Crystal & Space group & System & Theory & Remark & Result & expt. \\
\hline
MoC & P3m1 & -1.5% equibiaxial strain in (0001) & DFT (LDA) & doubtful: the average over energy may be far from the value at the Fermi level itself, and can even change the other way & density of states within about 0.4 eV of the Fermi energy 0.426 states/eV per atom & - \\
TiReS2Se2 & Pm & +2% biaxial strain parallel to (001), zero out-of-plane strain & PBE+D3(BJ) & - & density of states within about 0.4 eV of the Fermi energy 0.507 states/eV per atom; E_strained − E_unstrained 6.808 meV/atom; average in-plane normal stress (+ tensile, − compressive) 3.141 GPa & - \\
HfZrGe2Se8 & C222 & at 1 GPa & DFT-PBE & doubtful: it relaxed to a cell whose proportions differ from the given one's by over 8% & density of states within about 0.4 eV of the Fermi energy 0.631 states/eV per atom & - \\
Ge3Sb2Se3Te3 & C2/m & +2.4% biaxial strain parallel to (001), zero out-of-plane strain & DFT-PBEsol & - & density of states within about 0.4 eV of the Fermi energy 0.298 states/eV per atom; E_strained − E_unstrained 11.64 meV/atom; average in-plane normal stress (+ tensile, − compressive) 2.837 GPa & - \\
VSi & Amm2 & - & PBE+D2 & - & density of states within about 0.4 eV of the Fermi energy 0.635 states/eV per atom & - \\
Mn3GaN & Pm-3m & ISPIN = 1 & DFT (LDA) & - & density of states within about 0.4 eV of the Fermi energy 1.347 states/eV per atom; total energy relative to the ferromagnetically initialized calculation 64.59 meV per Mn atom & - \\
CdCuAl4O8 & F-43m & - & DFT-PBEsol & doubtful & density of states within about 0.4 eV of the Fermi energy 0.253 states/eV per atom; near-E_F spin polarization -66.18 % & - \\
Fe & I4/mmm & -3% biaxial strain parallel to (100), zero out-of-plane strain & DFT-PBEsol & - & density of states within about 0.4 eV of the Fermi energy 1.296 states/eV per atom; maximum spin magnetic moment on a single atom 1.205 Bohr magnetons & unstrained Fe (γ, Fm-3m): ordered moment = 0.7 μB (for Fe, neutron diffraction) \\
Ag2Nb3S6Te & Amm2 & +3% equibiaxial strain in (001) & DFT-PBEsol & - & density of states within about 0.4 eV of the Fermi energy 0.378 states/eV per atom; E_strained − E_unstrained 19.95 meV/atom; average in-plane normal stress (+ tensile, − compressive) 5.372 GPa & - \\
Mo2V2S7Se & Pm & uniaxial [001] strain of -3%, laterally clamped & DFT (LDA) & - & density of states within about 0.4 eV of the Fermi energy 0.405 states/eV per atom; maximum spin magnetic moment on a single atom 0.000 Bohr magnetons; near-E_F spin polarization -15.29 % & - \\
CoCuAl2 & P3m1 & - & DFT-PBE & - & density of states within about 0.4 eV of the Fermi energy 0.585 states/eV per atom; near-E_F spin polarization -30.47 %; maximum spin magnetic moment on a single atom 1.737 Bohr magnetons & - \\
Cu2Cd2N & P4/mmm & - & DFT-PBE & - & density of states within about 0.4 eV of the Fermi energy 0.352 states/eV per atom & - \\
NbZrTi2O8 & I-4m2 & - & DFT-PBE & doubtful & density of states within about 0.4 eV of the Fermi energy 0.316 states/eV per atom & - \\
SbBN2 & Cm & at 12 GPa & DFT (LDA) & - & density of states within about 0.4 eV of the Fermi energy 0.187 states/eV per atom & - \\
In6N5P & P3m1 & +0.8% equibiaxial strain in (0001) & DFT (r2SCAN) & - & density of states within about 0.4 eV of the Fermi energy 0.054 states/eV per atom; E_strained − E_unstrained 1.340 meV/atom; average in-plane normal stress (+ tensile, − compressive) 1.693 GPa & - \\
WS2 & P21/c & -2% uniaxial strain along [001] & AM05 & - & density of states within about 0.4 eV of the Fermi energy 0.239 states/eV per atom; E_strained − E_unstrained 3.844 meV/atom; axial stress under uniaxial loading (tensile positive) -4.069 GPa & - \\